formula, space group, system, method, remark, result
NiPt3Fe2, "P4/mmm, #123", -, EAM (force field), -, atomic volume 12.8 A^3/atom
ordered In0.875Ga0.125P, "Fmm2, #42", "neutral P-on-In antisite defect (site 1 of 3), periodic cell with 32 atoms", DFT (LDA), doubtful, total spin magnetic moment of the cell 0.256 Bohr magnetons; largest atomic spin magnetic moment 0.055 Bohr magnetons
CuAgZr, "P-6m2, #187", "neutral Zr-on-Ag antisite defect, periodic cell with 36 atoms", hybrid DFT (HSE06), -, DOS near E_F (about ±0.4 eV) 0.588 states/eV per atom
PdYMg, "P-62m, #189", "(10-10) surface plane, film thickness 19.2 Å", PET-MAD-S 1.6 (machine-learned potential), -, surface formation energy 1.21 J m-2